Simulation summary

Compound	Space group	System	Functional	Remark	Defect formation energy [eV]
indium antimonide-I	-	neutral interstitial Sb, 32-atom supercell, Sb-rich conditions	DFT (LDA)	-	2.43
ordered CaTe0.75Se0.25	Pm-3m, no. 221	neutral Se vacancy defect, 32-atom supercell, elemental reference states	revPBE	doubtful: it includes the strain energy of another functional's geometry	5.38
ordered GaAs0.75P0.25	P-43m, no. 215	neutral P vacancy defect, 32-atom supercell, elemental reference states	PBEsol+D3	doubtful: it includes the strain energy of another functional's geometry	3.65
Pd6Si2Ge	P3, no. 143	neutral Si vacancy defect (site 1 of 2), 27-atom supercell, elemental reference states	DFT (LDA)	doubtful: it includes the strain energy of another functional's geometry	3.30